Simulation summary

mBEEF predicts that Co2Ga2Sn [P-3m1] (remark: doubtful: it includes the strain energy of another functional's geometry) has an enthalpy of formation of -0.16 eV per atom.
DFT-HSE06 gives a (100)-oriented Ti₄NiBi₂ surface [I4/mcm] (d_slab = 10.5 Å) a DOS within ~0.2 eV of E_F of 0.634 states/eV per atom.
DFT-r2SCAN gives Cd replacing Ga (CdGa) in BaGaBO₃F₂ [P6₃/m] (1/6 substitution) a substitutional energy of 4.70 eV.
PBEsol+D3 gives a (11-20)-oriented Cs₄RbCuSb₂ surface [R-3m] (d_slab = 12.7 Å) a calculated VBM–CBM gap of 0.47 eV.
DFT-HSE06 predicts that a (100)-oriented WCo₂Pt surface [I-4m2] (d_slab = 7.3 Å) has a vacuum work function of 4.75 eV.
DFT-r2SCAN predicts that Co replacing Nb (CoNb) in NbAu₂ [P6/mmm] (1/9 substitution) (remark: doubtful) has a net μ_spin per cell of 2.608 Bohr magnetons.
HSE12 predicts that the (100) surface of NiIn2 [Fddd] (7.9 Å film) has a vacuum work function of 4.02 eV.
DFT-r2SCAN gives a neutral Mo-on-Si antisite (site 3 of 3) in MoCo3Si5 [I-4m2] (36-atom cell) a mean outward NN displacement Δr around the defect of -0.010 angstrom and a largest displacement magnitude among host-lattice atoms of 0.069 angstrom.